Simulation summary

## YInAs (P4/nmm), (001) surface, slab: large
the study of adsorption in BEEF-vdW (on RPBE's structures) results
BEEF-vdW ensemble uncertainty in the H adsorption energy: 0.26 eV
σ(E_ads) of CO from the BEEF-vdW ensemble: 0.14 eV
Bayesian error estimate (BEEF-vdW) for the difference in hydrogen and CO adsorption energies: 0.35 eV